{"formula": "adsorbed atomic C on Si-terminated, (112)-oriented tetragonal WSi2 predosed with F to a coverage of 4.8 × 10¹⁴ atoms/cm²", "case": "1.24 nm² of surface per periodic cell", "xc": "optB88-vdW//rev-vdW-DF2", "remark": "the same calculation in rev-vdW-DF2 missed its lab check on clean surfaces; the surface itself rearranges", "energy of formation from CH4(g) and H2(g) [eV]": 2.19, "coverage-induced change in adsorption energy from the clean surface (positive if weaker) [eV]": 0.10}
{"formula": "rutile SnO2", "sg": "P42/mnm", "case": "Pd on Sn's site, charge -1, spin 1/2, about C2h symmetry, nucleus: Pd with 6 O at 2.03 to 2.19 Å, part of the defect and with the most spin", "xc": "PBEsol on HSE06 geometries", "remark": "transition-metal guests' couplings missed their lab check; the orbital term is left out, and may be large", "axial term (A∥ − a)/2 of the hyperfine interaction with the palladium-105 nucleus [MHz]": -33.2}
{"formula": "Cu2Al3", "sg": "P-3m1", "xc": "DFT-r2SCAN", "remark": "not checked against measurements", "bulk Sharvin conductance per unit area in the [11-20] direction at 300 K [×10¹⁵ S/m²]": 0.547}
{"formula": "tetragonal SrTiO3", "sg": "I4/mcm, No. 140", "case": "osmium incorporated on the titanium sublattice, charge +1, spin 3/2, about C1 symmetry, nucleus: O with 2 Ti at 1.88 to 2.03 Å and 2 Sr at 2.68 to 2.70 Å, 4.27 Å from the atom with the most spin, mean of 2 alike", "xc": "DD-PBE0 on HSE06 geometries", "remark": "some of the distortion may be the host's own", "a_iso(¹⁷O) [MHz]": -0.31, "A_dip(¹⁷O) (A∥ = A_iso + 2A_dip) [MHz]": -0.42, "electric quadrupole interaction constant eQV_zz/h of O-17 [MHz]": -0.89, "∫(ρ↑ − ρ↓) dV over the atom's Voronoi cell [electrons]": 0.006}
{"formula": "β-Si3N4(0001) with 6.0 NH and 6.0 Si-H per nm²", "case": "etch step (*N)2(*NH)SiH + HF(g) + NH3(g) → (*N)2SiHF···*NH2 + NH3(g) (HF adding across the Si-N back bond (to *NH), with NH3 as the proton's relay), computational cell spanning 1.50 nm² in the surface plane", "xc": "rev-vdW-DF2//r2SCAN+rVV10", "remark": "r2SCAN+rVV10 missed its lab check on barriers", "E_act (adsorbed reactants → TS) [eV]": 1.11, "saddle-point energy relative to the separated-reactant asymptote [eV]": -0.02, "reverse barrier from the adsorbed products [eV]": 0.13, "overall reaction barrier, taken as the greatest climb from any state to a later one on the energy profile including desorption [eV]": 1.16}
{"formula": "N2H4* → NH2NH* + H* on Mo(110) precovered with 7.1 CO/nm²", "case": "1.12 nm² of surface per periodic cell", "xc": "optB88-vdW//rev-vdW-DF2", "remark": "the same calculation in rev-vdW-DF2 missed its lab check on clean surfaces' barriers; any barrier to entering the layer is left out", "apparent activation barrier, referenced to the gas-phase reactant [eV]": -1.31}
{"formula": "zincite (ZnO)", "case": "rhenium incorporated on the zinc sublattice, charge +3, spin 1, about C3v symmetry, nucleus: Re with 5 O at 1.86 to 2.10 Å, part of the defect and with the most spin", "xc": "PBEsol on HSE06 geometries", "remark": "transition-metal guests' couplings missed their lab check; the orbital term is left out, and may be large", "anisotropic ¹⁸⁷Re hyperfine constant b (A∥ = a + 2b) [MHz]": 105}
{"formula": "amorphous multicomponent oxide with In, Ga and Zn cations in a mole ratio of 3:2:1", "case": "In atom (bonded to 6 O at 2.12 to 2.49 Å) (the lower in coupling of 2 such), sample 3, generated by quenching, no defect introduced", "xc": "HSE06 on r2SCAN geometries", "remark": "such values missed their lab check, which had only other elements; a learned potential made the glass", "indium-115 quadrupolar coupling C_Q [MHz]": -263}
{"formula": "a 6-atom Bi cluster on Ir(111)", "case": "lowest flat-lying form", "xc": "r2SCAN+rVV10", "r_min(Bi-Bi) within the cluster [Å]": 3.26, "closest contact with a surface Ir atom [Å]": 2.64, "Q_Bader of the cluster [e]": 2.49, "cluster net spin magnetic moment from Hirshfeld analysis [Bohr magnetons]": 0.0, "metal–support adhesion energy of the whole cluster, with the free cluster held in its adsorbed shape (positive if bound) [eV]": 19.33}
{"formula": "amorphous SiO2 with 4.1 OH per nm²", "case": "band of the O-H stretch of hydrogen-bonded OH bonded to Si (the lower in wavenumber of 2 such; one mode per cell) at the reacting site after the step (O)2Hf(NEtMe)2* + H2O → (O)2Hf(NEtMe)(OH)* + HNEtMe (earlier: Hf(NEtMe)4 binds at O-H and loses NEtMe as HNEtMe, then the grafted group loses NEtMe as HNEtMe to another O-H), 1.5 nm² cell", "xc": "DFT-PBEsol", "remark": "not checked against measurements; one small patch, and a learned potential made the glass; the product may have lower forms; rough, from few k-points", "infrared intensity per cell, sum of the two in-plane polarizations [km/mol]": 3400}
{"formula": "slab model of the monoclinic ZrO2 (-111) surface (P21/c, free-standing, 6 cation layers)", "case": "adsorbate 2 H2O on each face, 1 Sr on Zr site(s) and 1 O vacancy per 44 Å² surface cell, dopants in the outermost cation layer", "xc": "LDA on r2SCAN+rVV10 geometries", "remark": "the same calculation in r2SCAN+rVV10 missed its lab check; includes a lasting rearrangement of the host", "E_seg relative to the middle of the film (negative means favorable) [eV per Sr]": -2.054}
{"formula": "amorphous In-Ga-Zn oxide (In:Ga:Zn = 2:1:3)", "case": "O atom (of a hydroxyl; neighbours Zn at 1.94 Å (which has 4 O), Zn at 2.08 Å (4 O), Zn at 2.26 Å (5 O); H at 0.996 Å; 1.0 Å from the defect) at interstitial H (charge -1; as a hydroxyl; nearest metals Zn at 2.3 Å, Zn at 2.3 Å, Zn at 2.5 Å, Zn at 2.6 Å and Zn at 2.8 Å)", "xc": "HSE06 ΔSCF on r2SCAN geometries", "remark": "a learned potential made the glass; metals trap two of the electrons, and in HSE06 such forms are almost never as stable as charge +1; includes a lasting rearrangement of the glass; without the cell's charged background, about 0.2 eV higher per unit of positive charge", "O 1s BE shift vs. mean O BE of the defect-free film [eV]": 0.73}
{"formula": "a-Ga-Zn-O (Ga:Zn = 5:1) containing an O_i defect", "case": "site hosting a peroxo group at defect charge 0, one O having Ga and Zn neighbors at 2.00 and 2.32 Å respectively, its partner two Ga at 1.89 and 1.93 Å", "xc": "DFT-HSE06", "remark": "a learned potential made the glass; not checked against measurements, and a related check on crystals missed; a single hole may be bound too weakly; one site in one model", "effective correlation energy U [eV]": -0.47}
{"formula": "Si", "sg": "Fd-3m, No. 227", "case": "silver interstitial at the extrinsic Frank partial, Burgers vector 1/3⟨111⟩, line along ⟨110⟩, fault plane (111), core structure: 5/7 ring, with every atom fourfold, one defect per 15.4 Å of line", "xc": "DFT-r2SCAN", "remark": "not checked against measurements", "ε(+1/0) − E_VBM,bulk at the core [eV]": 0.35}
{"formula": "SiH3(NMe2) adsorbed on Cu(100), with half a layer of Cl in fourfold hollows (c(2×2))", "case": "molecular adsorption, coverage 0.99 nm⁻²", "xc": "r2SCAN+rVV10", "energy cost of deforming the surface to its adsorbed geometry [eV]": 0.00, "molecular deformation energy on adsorption [eV]": 0.01, "adsorbate-slab interaction energy, excluding deformation energies [eV]": -0.39, "nonlocal dispersion contribution to the adsorption energy [eV]": -0.29}
{"formula": "I_Al defect 4.2 Å beneath the Al/Ru-terminated (110) surface of RuAl", "xc": "r2SCAN+rVV10 on rescaled rev-vdW-DF2 geometries", "remark": "the same calculation in rev-vdW-DF2 missed its lab check on pure metals; the slab may have a lower magnetic state", "reaction energy for substituting I for Al, consuming HI(g) and yielding ½ H2(g) and Al(s) [eV]": 3.28}
{"formula": "baddeleyite-type HfO2", "case": "tungsten incorporated on the hafnium sublattice neighboring silicon incorporated on the hafnium sublattice, net magnetization 1 μB (q = +1), 2 μB (q = 0), metastable geometry for q = +1", "xc": "HISS", "remark": "such values missed their lab check", "free-to-bound emission linewidth at 0 K (electron capture in charge state +1) [eV]": 0.57}
{"formula": "gaseous CdCl", "case": "name: cadmium monochloride", "xc": "G0W0@ωB97X-D3(BJ)//ωB97X-D3(BJ)", "remark": "not checked against measurements", "negative of the energy of occupied level 1 relative to vacuum, counted from the highest, degenerate levels grouped [eV]": 8.6, "negative of the energy of occupied level 2 relative to vacuum, counted from the highest, degenerate levels grouped [eV]": 10.8, "negative of the energy of occupied level 3 relative to vacuum, counted from the highest, degenerate levels grouped [eV]": 11.6, "negative of the energy of occupied level 4 relative to vacuum, counted from the highest, degenerate levels grouped [eV]": 12.3, "negative of the energy of occupied level 5 relative to vacuum, counted from the highest, degenerate levels grouped [eV]": 18.8, "negative of the energy of occupied level 6 relative to vacuum, counted from the highest, degenerate levels grouped [eV]": 19.0}
{"formula": "alpha-Al2O3", "sg": "R-3c", "case": "Bi on Al's site, charge -1, spin 1/2, about C3 symmetry, nucleus: Al with 6 O at 1.85 to 2.00 Å, 4.65 Å from the atom with the most spin, mean of 3 alike", "xc": "DFT-HSE06", "remark": "the isotropic part lacks core polarization", "isotropic hyperfine parameter a for ²⁷Al [MHz]": 7.74, "b(²⁷Al) = (A_∥ − A_iso)/2 [MHz]": 0.62}
{"formula": "dissociation of adsorbed Si3H8 into SiH3SiH2SiH2* and H* on Si-terminated Mo3Si(110) bearing 3.7 PF3 per nm²", "case": "1.35 nm² of surface per periodic cell", "xc": "optB88-vdW//rev-vdW-DF2", "remark": "not checked against measurements; the layer rearranges into a higher form than its reference, and a lower one may exist", "reaction energy with each species adsorbed separately [eV]": -0.13}
{"formula": "amorphous Ga-Zn-O with Ga:Zn = 1:5", "case": "Ga atom (bonded to 4 O; 3.23 Å from the defect) at interstitial H (charge +1; as a hydroxyl; nearest metals Zn at 2.4 Å, Ga at 2.5 Å, Zn at 2.6 Å, Zn at 2.6 Å and Zn at 2.8 Å)", "xc": "HSE06 on r2SCAN geometries", "remark": "such values missed their lab check; a learned potential made the glass; includes a lasting rearrangement of the glass", "⁷¹Ga QCC (C_Q) [MHz]": -5.0}
{"formula": "O vacancy holding one H in amorphous In-W oxide (In:W = 5:1)", "case": "charge state -1, H bonded to two W atoms (1.77 and 2.05 Å), closest O 2.28 Å away from H", "xc": "DFT-r2SCAN", "remark": "a learned potential made the glass; this method's wavenumbers just missed their lab check", "largest harmonic wavenumber of the hydrogen vibrations [cm-1]": 1811, "Bader charge of H [e]": -0.42}
{"formula": "OH⁻/N(CH3)4⁺ etching of the Si-H bond of SiH3-H in water", "case": "3 additional explicit water molecules, 1 M preassociated etchant, associative pathway", "xc": "ωB97M-V/C-PCM//B3LYP-D4", "remark": "this method missed its lab check; rough, as its top isn't a saddle", "Gibbs free energy of activation ΔG‡ at 25 °C for the greatest climb from the reactants or any previously reached minimum [kJ mol⁻¹]": 48.4, "lg(k/s⁻¹) per bond from Eyring theory at 25 °C and c(preassociated etchant) = 1 mol/L": 4.3}
{"formula": "cleavage of AlBrCl2* into AlCl2* + Br* on a D0₂₃ ZrAl3(110) slab terminated by Al", "xc": "harmonic transition-state theory on RPBE//rev-vdW-DF2", "log10 of the forward rate constant in s⁻¹ at 200 °C": 12.0, "log10 of the forward rate constant in s⁻¹ at 300 °C": 12.2, "log10 of the forward rate constant in s⁻¹ at 400 °C": 12.2, "log10 of the reverse reaction rate per site in s⁻¹ at unit coverages and 300 °C": 10.1, "common logarithm of the reaction probability per molecule striking the surface from the gas at 300 °C": 0.0}
{"formula": "Si on Ga's site with added H near the interface of Si3N4 on the polar faces of GaN", "case": "3.3 Å inside GaN from interface 1, Si3N4/GaN on the (0001) Ga face", "xc": "DFT-r2SCAN", "remark": "one site in one model; not checked against measurements", "binding energy of H (positive for bound) referenced to the H interstitial 4.9 Å deep in GaN, E_F at the conduction-band minimum of GaN [eV]": 0.30}
{"formula": "zircon-type ZrSiO4", "case": "fluorine incorporated on the oxygen sublattice, charge 0, spin 1/2, about Cs symmetry, nucleus: Zr with 8 O at 2.12 to 2.31 Å, 3.63 Å from the atom with the most spin", "xc": "PBEsol on HSE06 geometries", "remark": "this charge is never the stable one", "∫(ρ↑ − ρ↓) dV over the atom's Voronoi cell [electrons]": 0.007}
{"formula": "surface step Al(CH3)3(ads) → Al(CH3)2(ads) + CH3(ads) on Al/Co-terminated CoAl(110) with a preadsorbed CH3 coverage of 6.6 nm⁻²", "case": "0.91 nm² of surface per periodic cell", "xc": "r2SCAN+rVV10//rev-vdW-DF2", "remark": "the same calculation in rev-vdW-DF2 missed its lab check on clean surfaces' barriers; the layer rearranges into a higher form than its reference, and a lower one may exist; an adsorbed state may be short-lived; only an estimate, as no saddle converged; the slab's lower magnetic state isn't used; DFT didn't follow the whole path", "E_a of the reverse step, with the products adsorbed apart as the reference [eV]": 1.46}
{"formula": "F/Al3Ta(110) (adatom, Al-terminated surface, preadsorbed C at 9.3 nm⁻²)", "case": "1.4 nm² of surface per periodic cell", "xc": "rev-vdW-DF2", "remark": "the surface itself rearranges; the layer rearranges into a lower form than its reference; the search may have missed a lower arrangement of the layer; may include a further rebuilding of the surface", "ΔΦ_ads [eV]": -0.10, "upper end of the adsorbate's harmonic vibrational spectrum [cm-1]": 406}
{"formula": "amorphous InGaZnO4", "case": "Ga atom (bonded to 4 O; 3.61 Å from the defect) at interstitial H (charge -1; as H on metal; nearest metals Ga at 1.7 Å, Zn at 1.7 Å, Zn at 2.7 Å, Ga at 3.3 Å and Ga at 3.3 Å)", "xc": "DFT-r2SCAN", "remark": "not checked against measurements; a learned potential made the glass; usually not the lowest form at this charge; includes a lasting rearrangement of the glass; without the cell's charged background, about 0.2 eV higher per unit of positive charge; with the core hole its sign may differ", "Ga 1s binding energy shift in the initial-state approximation, relative to the Ga mean in the pristine film [eV]": 0.12, "initial-state Ga 1s core-level binding energy shift relative to the same atom in the defect-free structure [eV]": -0.16}
{"formula": "single V adatom on the Rh(110) surface", "xc": "transition-state theory on PBEsol", "remark": "the same calculation in r2SCAN+rVV10 missed its lab check on barriers; the adatom is metastable, as it's lower once it enters or rearranges the surface; functionals disagree on its spin", "Γ_hop per path in the second easiest direction at 25 °C [s⁻¹]": 4e-12, "Γ_hop per path in the second easiest direction at 100 °C [s⁻¹]": 2.1e-07, "Γ_hop per path in the second easiest direction at 250 °C [s⁻¹]": 0.051, "Γ_hop per path in the second easiest direction at 400 °C [s⁻¹]": 50}
{"formula": "Ge(111), with one H on each top Ge atom", "case": "Hf atom (in C6H18HfN3; bonded to 3 N, and to Ge of the surface) of the adsorbed product of the step Ge-H* + Hf(NMe2)4 → Ge-Hf(NMe2)3* + HNMe2, coverage 0.80 per nm²", "xc": "r2SCAN on r2SCAN+rVV10 geometries", "remark": "the product may have lower forms; less sure, as electrons probably drifted into a level that the hole pulls down", "QTAIM charge of Hf in the presence of the core hole, including the hole's charge [e]": 2.00, "extra electrons in the adsorbate's Bader volumes with the core hole relative to the ground state (overestimate of charge transfer)": 0.43}
{"formula": "pristine anatase TiO2(101)", "case": "surface Ti atom (bonded to 5 O, and to Cl of the adsorbate; 0.8 Å below the adsorbate-free surface's top heavy atom; one of 2 alike) beside reacted SiHCl3 (split into Cl2HSi (on O and Ti) and Cl (on Ti)), surface concentration Γ = 0.86 nm⁻²", "xc": "r2SCAN ΔSCF on r2SCAN+rVV10 geometries", "remark": "its lab check passed, but had no case like this; other products may be lower; less sure for a transition metal in a compound", "Ti 2p3/2 binding energy shift relative to the substrate peak [eV]": -0.16, "Ti 2p3/2 CLS in the initial-state approximation, relative to the substrate peak [eV]": -0.35, "final-state relaxation term in BE(Ti 2p3/2) − BE(substrate Ti 2p3/2) [eV]": 0.19}